DD-r²SCANH with spin-orbit coupling gives SnBr2 (space group C2/m) a minimum direct energy gap less the fundamental gap with the dielectric-dependent hybrid DD-r²SCANH of 0.27 eV. DD-r²SCANH with spin-orbit coupling predicts that lutetium bismuth fluoride (LuBiF6) (space group P-6, hexagonal) has a minimum direct energy gap less the fundamental gap with the dielectric-dependent hybrid DD-r²SCANH of 0.39 eV. DD-r²SCANH with spin-orbit coupling gives zinc beryllium selenide (ZnBeSe2) (space group I-42d, tetragonal) a minimum direct energy gap less the fundamental gap with the dielectric-dependent hybrid DD-r²SCANH of 0.00 eV. DD-r²SCANH with spin-orbit coupling gives Fr2TaOF5 (space group I4mm, tetragonal) a minimum direct energy gap less the fundamental gap with the dielectric-dependent hybrid DD-r²SCANH of 0.02 eV. DD-r²SCANH with spin-orbit coupling predicts that YInSe2Br2 (space group Pmm2) has a minimum direct energy gap less the fundamental gap with the dielectric-dependent hybrid DD-r²SCANH of 0.03 eV. DD-r²SCANH gives LiBO2 (space group Cmc21, orthorhombic) a minimum direct energy gap less the fundamental gap with the dielectric-dependent hybrid DD-r²SCANH of 0.00 eV. DD-r²SCANH with spin-orbit coupling predicts that potassium strontium yttrium selenide (KSr2YSe4) (space group Cmmm, orthorhombic) has a minimum direct energy gap less the fundamental gap with the dielectric-dependent hybrid DD-r²SCANH of 0.04 eV. DD-r²SCANH with spin-orbit coupling gives rock salt CaSe a minimum direct energy gap less the fundamental gap with the dielectric-dependent hybrid DD-r²SCANH of 1.07 eV. DD-r²SCANH with spin-orbit coupling predicts that BaPdCl6 (space group R-3m) has a minimum direct energy gap less the fundamental gap with the dielectric-dependent hybrid DD-r²SCANH of 0.00 eV. DD-r²SCANH with spin-orbit coupling predicts that BaSeS (space group Cc, monoclinic) has a minimum direct energy gap less the fundamental gap with the dielectric-dependent hybrid DD-r²SCANH of 0.04 eV. DD-r²SCANH with spin-orbit coupling gives CsPbI3 (space group R-3) a minimum direct energy gap less the fundamental gap with the dielectric-dependent hybrid DD-r²SCANH of 0.19 eV. DD-r²SCANH with spin-orbit coupling predicts that Cs3TlV2O6F2 (space group P-3m1) has a minimum direct energy gap less the fundamental gap with the dielectric-dependent hybrid DD-r²SCANH of 0.00 eV. DD-r²SCANH with spin-orbit coupling gives RbCd(CO3)F (space group P-6c2, hexagonal) a minimum direct energy gap less the fundamental gap with the dielectric-dependent hybrid DD-r²SCANH of 0.00 eV. DD-r²SCANH with spin-orbit coupling gives Bi2O2S (space group Pnnm) a minimum direct energy gap less the fundamental gap with the dielectric-dependent hybrid DD-r²SCANH of 0.39 eV. DD-r²SCANH with spin-orbit coupling predicts that silver rhenium oxide (AgReO4) (space group C2/m, monoclinic) has a minimum direct energy gap less the fundamental gap with the dielectric-dependent hybrid DD-r²SCANH of 0.10 eV. DD-r²SCANH with spin-orbit coupling gives barium copper sulfide (BaCu2S2) (space group I4/mmm, tetragonal) a minimum direct energy gap less the fundamental gap with the dielectric-dependent hybrid DD-r²SCANH of 0.00 eV. DD-r²SCANH with spin-orbit coupling predicts that KBiF4 (space group I41/amd) has a minimum direct energy gap less the fundamental gap with the dielectric-dependent hybrid DD-r²SCANH of 0.30 eV. DD-r²SCANH with spin-orbit coupling predicts that cesium hafnium fluoride (Cs2HfF6) (space group Fm-3m, cubic) has a minimum direct energy gap less the fundamental gap with the dielectric-dependent hybrid DD-r²SCANH of 0.05 eV. DD-r²SCANH with spin-orbit coupling predicts that rubidium potassium oxide (RbK3O2) (space group P-4m2, tetragonal) has a minimum direct energy gap less the fundamental gap with the dielectric-dependent hybrid DD-r²SCANH of 0.08 eV. DD-r²SCANH with spin-orbit coupling predicts that cesium lithium cadmium oxide (CsLiCd3O4) (space group Cm, monoclinic) has a minimum direct energy gap less the fundamental gap with the dielectric-dependent hybrid DD-r²SCANH of 0.01 eV. DD-r²SCANH with spin-orbit coupling predicts that α-NaFeO2-type SrHfN2 has a minimum direct energy gap less the fundamental gap with the dielectric-dependent hybrid DD-r²SCANH of 0.62 eV. DD-r²SCANH with spin-orbit coupling predicts that diaspore-type GaO(OH) has a minimum direct energy gap less the fundamental gap with the dielectric-dependent hybrid DD-r²SCANH of 0.00 eV. DD-r²SCANH with spin-orbit coupling gives CsCu3S2 (space group P-3m1) a minimum direct energy gap less the fundamental gap with the dielectric-dependent hybrid DD-r²SCANH of 0.31 eV. DD-r²SCANH predicts that sodium magnesium carbide (Na2MgC4) (space group I-42d, tetragonal) has a minimum direct energy gap less the fundamental gap with the dielectric-dependent hybrid DD-r²SCANH of 0.00 eV.